DFT results

Formula & Space group & System & Method & Remark & ΔE$_f$ [eV/atom] \\
\hline
NaBiS$_2$ & Fdd2 & - & PET-OMAD-S (machine-learned potential) & - & -0.8 \\
BaCuRuAs2 & I-4m2 & - & MACE-MPA-0 (machine-learned potential) & - & -0.5 \\
SnMgO$_2$ & P4/nmm & - & PBE & - & -1.7 \\
LiGaO$_2$ & P4/mmm & - & PBE & - & -1.8 \\
Nb2Si3C5 & R3m & - & PBE & doubtful: it includes the strain energy of another functional's geometry & 0.1 \\
Zr$_2$AlP & Pmn2$_1$ & - & PBE & - & -0.9 \\
HfTiSi2 & P21/m & - & PBEsol & doubtful: it includes the strain energy of another functional's geometry & -0.8 \\
MoAsI & R3m & sheet, 1 layer & PBE+D3(BJ) & - & 0.1 \\